1. shorted metal-ferroelectric-metal structure of Pca2_1 Hf₀.₅Zr₀.₅O₂(001) with Ta-terminated TaN(111) as top and bottom electrodes, 8 cation planes thick, ordered alloy, rock-salt TaN strained to fit the film, abrupt single-domain model, polarization counted from cubic fluorite, with 1/2 O removed and 1/2 F added for each outermost cation at its top interface: TASK on r2SCAN+rVV10 geometries (remark: not checked against measurements; an electrode reconstructed) difference between the polarities in the two interfaces' mean electron barrier (polarized up minus down) -0.26 eV